| compound | space group | method | result |
|---|---|---|---|
| Li2BaGeO4 | I-42m, No. 121 | a calculation of effective masses (r²SCAN on HSE06's structure, without spin-orbit coupling) | lowest hole effective mass in any crystal direction 1.24 mₑ; effective hole mass mh* along the direction of largest mass 2.60 mₑ; energy separation to the next band at the valence band maximum 0.60 eV; smallest splitting between the lowest and next conduction bands near the conduction band minimum 1.34 eV; minimum splitting between the top two valence bands near the VBM 0.00 eV; energy separation between the CBM and the opposite-spin conduction band edge 0.00 eV |
| SrZn2P2 | P-3m1, No. 164 | r²SCAN+rVV10 | lowest hole effective mass in any crystal direction 0.29 mₑ; effective hole mass mh* along the direction of largest mass 0.69 mₑ; valence-band DOS effective mass 0.72 mₑ; energy separation to the next band at the valence band maximum 0.00 eV; minimum splitting between the top two valence bands near the VBM 0.00 eV; energy separation between the VBM and the opposite-spin valence band edge 0.00 eV |
| orthorhombic CdP2 | - | a calculation of effective masses (r²SCAN on HSE06's structure, without spin-orbit coupling) | lowest hole effective mass in any crystal direction 0.50 mₑ; effective hole mass mh* along the direction of largest mass 1.28 mₑ; energy separation to the next band at the valence band maximum 0.40 eV; smallest splitting between the lowest and next conduction bands near the conduction band minimum 0.00 eV; minimum splitting between the top two valence bands near the VBM 0.07 eV; mean m* of the heavier charge carrier (r²SCAN) 0.66 mₑ |
| LaGeSbO6 | P312, No. 149 | a calculation of effective masses (r²SCAN on HSE06's structure, without spin-orbit coupling) | lowest hole effective mass in any crystal direction 3.49 mₑ; effective hole mass mh* along the direction of largest mass 3.50 mₑ; energy separation to the next band at the valence band maximum 0.18 eV; smallest splitting between the lowest and next conduction bands near the conduction band minimum 0.89 eV; minimum splitting between the top two valence bands near the VBM 0.04 eV |
| antifluorite K2O | - | a calculation of effective masses (r²SCAN on HSE06's structure, without spin-orbit coupling) | lowest hole effective mass in any crystal direction 5.71 mₑ; effective hole mass mh* along the direction of largest mass 5.71 mₑ; energy separation to the next band at the valence band maximum 0.00 eV; smallest splitting between the lowest and next conduction bands near the conduction band minimum 3.66 eV; minimum splitting between the top two valence bands near the VBM 0.00 eV |
| LiCa4B3N6 | Im-3m, No. 229 | a calculation of effective masses (r²SCAN on HSE06's structure, without spin-orbit coupling) | lowest hole effective mass in any crystal direction 0.86 mₑ; effective hole mass mh* along the direction of largest mass 0.86 mₑ; energy separation to the next band at the valence band maximum 0.00 eV; minimum vertical separation between the two lowest conduction bands near the CBM (r2SCAN) 0.90 eV; minimum splitting between the top two valence bands near the VBM 0.00 eV |
| TiSnO3 | R-3, No. 148 | a calculation of effective masses (r²SCAN on HSE06's structure, without spin-orbit coupling) | lowest hole effective mass in any crystal direction 0.47 mₑ; effective hole mass mh* along the direction of largest mass 0.68 mₑ; energy separation to the next band at the valence band maximum 2.08 eV; smallest splitting between the lowest and next conduction bands near the conduction band minimum 0.06 eV; minimum splitting between the top two valence bands near the VBM 1.95 eV; energy separation between the CBM and the opposite-spin conduction band edge 0.00 eV |
| SrNbO2N | Ima2, No. 46 | a calculation of effective masses (r²SCAN on HSE06's structure, without spin-orbit coupling) | lowest hole effective mass in any crystal direction 0.21 mₑ; effective hole mass mh* along the direction of largest mass 19.37 mₑ; energy separation to the next band at the valence band maximum 1.23 eV; smallest splitting between the lowest and next conduction bands near the conduction band minimum 0.26 eV; minimum splitting between the top two valence bands near the VBM 0.82 eV; mean m* of the heavier charge carrier (r²SCAN) 0.54 mₑ |
| Sr8Bi4Ta3SbO24 | P-1 | a calculation of effective masses (r²SCAN on HSE06's structure, without spin-orbit coupling) | lowest hole effective mass in any crystal direction 0.83 mₑ; effective hole mass mh* along the direction of largest mass 2.79 mₑ; energy separation to the next band at the valence band maximum 0.03 eV; smallest splitting between the lowest and next conduction bands near the conduction band minimum 0.64 eV; minimum splitting between the top two valence bands near the VBM 0.00 eV; energy separation between the CBM and the opposite-spin conduction band edge 0.00 eV |
| Cs2Pt | P-3m1 | a calculation of effective masses (r²SCAN on HSE06+D3's structure, without spin-orbit coupling) | lowest hole effective mass in any crystal direction 0.99 mₑ; effective hole mass mh* along the direction of largest mass 8.50 mₑ; energy separation to the next band at the valence band maximum 0.20 eV; smallest splitting between the lowest and next conduction bands near the conduction band minimum 1.08 eV; minimum splitting between the top two valence bands near the VBM 0.09 eV; mean m* of the heavier charge carrier (r²SCAN) 2.41 mₑ |
| LiGe2Cl3 | P-3m1, No. 164 | r²SCAN+D4 | lowest hole effective mass in any crystal direction 0.39 mₑ; energy separation to the next band at the valence band maximum 0.00 eV; electron effective mass averaged in the layer plane 0.05 mₑ |
| ottemannite Sn2S3 | Pnma | a calculation of effective masses (r²SCAN on HSE06+D3's structure, without spin-orbit coupling) | lowest hole effective mass in any crystal direction 0.56 mₑ; effective hole mass mh* along the direction of largest mass 2.30 mₑ; energy separation to the next band at the valence band maximum 0.27 eV; smallest splitting between the lowest and next conduction bands near the conduction band minimum 0.00 eV; minimum splitting between the top two valence bands near the VBM 0.00 eV; energy separation between the CBM and the opposite-spin conduction band edge 0.00 eV |
| CdGeTeO6 | P312 | a calculation of effective masses (r²SCAN on HSE06's structure, without spin-orbit coupling) | lowest hole effective mass in any crystal direction 2.21 mₑ; effective hole mass mh* along the direction of largest mass 4.16 mₑ; energy separation to the next band at the valence band maximum 0.17 eV; smallest splitting between the lowest and next conduction bands near the conduction band minimum 3.80 eV; minimum splitting between the top two valence bands near the VBM 0.02 eV |
| BaAl2O(BO3)2 | R32, No. 155 | a calculation of effective masses (r²SCAN on HSE06's structure, without spin-orbit coupling) | lowest hole effective mass in any crystal direction 4.31 mₑ; effective hole mass mh* along the direction of largest mass 13.47 mₑ; energy separation to the next band at the valence band maximum 0.18 eV; smallest splitting between the lowest and next conduction bands near the conduction band minimum 1.47 eV; minimum splitting between the top two valence bands near the VBM 0.00 eV |
| Tl3OCl | P63/mmc | a calculation of effective masses (r²SCAN on HSE06's structure, without spin-orbit coupling) | lowest hole effective mass in any crystal direction 0.49 mₑ; effective hole mass mh* along the direction of largest mass 1.16 mₑ; energy separation to the next band at the valence band maximum 0.35 eV; smallest splitting between the lowest and next conduction bands near the conduction band minimum 0.33 eV; minimum splitting between the top two valence bands near the VBM 0.25 eV; mean m* of the heavier charge carrier (r²SCAN) 0.60 mₑ |
| ZnAlSbSe | Pmn21 | a calculation of effective masses (r²SCAN on HSE06's structure, without spin-orbit coupling) | lowest hole effective mass in any crystal direction 0.13 mₑ; effective hole mass mh* along the direction of largest mass 11.7 mₑ; energy separation to the next band at the valence band maximum 1.04 eV; smallest splitting between the lowest and next conduction bands near the conduction band minimum 0.49 eV; minimum splitting between the top two valence bands near the VBM 0.47 eV; mean m* of the heavier charge carrier (r²SCAN) 0.33 mₑ |